Simulation summary

A sheet of MoS2 (-0.8% biaxial strain in its plane) was studied in revPBE, where its electron affinity equals 3.87 eV. Within HSE06@PBE, a 2D sheet of CdO₄Sn₃ (-2% uniaxial strain in its plane, at right angles to a shortest lattice vector) (remark: doubtful) is found to have an electron affinity of 2.57 eV. A 2D sheet of Bi₃GaSe₃Te₃ (on the lattice of Bi3SbSe3Te3) was studied in r²SCAN, where its electron affinity equals 4.96 eV. Within HSE03, a 2D sheet of tungsten(IV) selenide (-0.5% biaxial strain in its plane) is found to have an electron affinity of 3.49 eV. Within HSE06@PBE, a sheet of Bi2Se3 is found to have an electron affinity of 4.82 eV. Within HSE06, a 2D sheet of Al₂GaInSe₆ (+3.6% biaxial strain in its plane) (remark: doubtful) is found to have an electron affinity of 5.32 eV. A 2D sheet of gallium(III) phosphide was studied in LDA, where its electron affinity equals 4.16 eV. A sheet of GeBi2Te4 (+2% uniaxial strain along a shortest lattice vector) was studied in GGA-PBE (remark: doubtful), where its electron affinity equals 4.43 eV.